reaction Ru(hfac)2(CO)2(g) + 6 (CH3)2NNH2(g) → Ru(s) + 6 CH3NCH2(g) + 6 HCN(g) + 6 CO(g) + H2(g) + 12 HF(g), hfac: hexafluoroacetylacetonate by ωB97M-V with measured sublimation enthalpies (remark: this method missed its lab check) => 298 K reaction enthalpy 5.65 eV
reaction Ni(tmeda)Cl2(g) + 2/3 NH3(g) → Ni(s) + tmeda(g) + 1/3 N2(g) + 2 HCl(g), tmeda: tetramethylethylenediamine by CCSD(T) with measured sublimation enthalpies => 298 K reaction enthalpy 1.81 eV
reaction Cu(P(CH3)3)(acac)(g) + 7/4 O2(g) → Cu(s) + CH3C(O)CHCO(g) + P(CH3)3(g) + CO2(g) + 3/2 H2O(g), acac: acetylacetonate by ωB97M(2) with measured sublimation enthalpies (remark: the same calculation in ωB97M-V missed its lab check) => 298 K reaction enthalpy -5.85 eV
the reaction 5 Ni(Me-amd)2(g) + 7/2 Al(CH3)3(g) → Ni5Al3(s) + 1/2 Al(Me-amd)(CH3)2(g) + 19/2 CH3CHNCH3(g) + 19/2 HCN(g) + 19/2 CH4(g), Me-amd: N,N'-dimethylacetamidinate by ωB97M(2) with measured sublimation enthalpies and rev-vdW-DF2's formation energy of the solid (remark: the same calculation in ωB97M-V missed its lab check) => 298 K reaction enthalpy 1.79 eV
reaction NiCp(NO)(g) + 12/5 SiH2Cl2(g) → NiSi(s) + 4/5 CpH(g) + 7/5 SiCl2(g) + CO(g) + 2 HCl(g) + NH3(g) by CCSD(T) with measured sublimation enthalpies and rev-vdW-DF2's formation energy of the solid => 298 K reaction enthalpy 0.39 eV
reaction Co(tmeda)Cl2(g) + 3 Al(C2H5)3(g) → CoAl(s) + 2 AlCl(g) + 11 C2H4(g) + 2 HCN(g) + 15/2 H2(g), tmeda: tetramethylethylenediamine by ωB97M-V with measured sublimation enthalpies and rev-vdW-DF2's formation energy of the solid (remark: this method missed its lab check) => 298 K reaction enthalpy 12.72 eV
reaction 5 MoF5(g) + 34/3 SiH3CH3(g) → Mo5Si3(s) + 25/3 SiF3CH3(g) + 31/2 H2(g) + 3 CH4(g) by ωB97M-V with measured sublimation enthalpies and rev-vdW-DF2's formation energy of the solid (remark: this method missed its lab check) => 298 K reaction enthalpy -42.92 eV
reaction WCl5(g) + 9/2 SiH2I2(g) → WSi2(cr) + 5/2 SiCl2(g) + 9 HI(g) by CCSD(T) with measured sublimation enthalpies and rev-vdW-DF2's formation energy of the solid => 298 K reaction enthalpy 4.07 eV